According to r2SCAN shifted to the HSE06 gap, Zn₂SnSiN₄ (space group Pmn2₁) has a computed optical absorption onset relative to Eg of 0.16 eV, a photon energy at which the direct absorption coefficient reaches 10 μm⁻¹ of 4.10 eV, a direct absorption coefficient at 589 nm of 0.00 per μm and an ideal PCE at 0.5 μm absorber thickness (direct transitions only) of 8.0 %.

According to DFT (r2SCAN), TbZn2 (space group Imma) has an imaginary part of the interband dielectric function at 0.5 eV of 60, an imaginary part of the interband dielectric function at 0.75 eV of 55, an imaginary part of the interband dielectric function at 1 eV of 37, an imaginary part of the interband dielectric function at 1.25 eV of 25, an imaginary part of the interband dielectric function at 1.5 eV of 20 and an imaginary part of the interband dielectric function at 2 eV of 13.